r2SCAN meta-GGA predicts that a pair made of the oxygen interstitial and interstitial carbon in 4H-SiC (space group P6₃mc) (4H polytype, charge +2, on the C site with 4 Si at 1.88 to 1.90 Å) (remark: such values missed their lab check) has an initial-state C 1s core-level binding energy shift relative to the pristine crystal for an atom 3.3 Å from the defect center of 0.64 eV and an initial-state E_B(defective) − E_B(pristine) for C 1s, averaged over 2 atoms 3.8 Å from the defect center of 0.78 eV.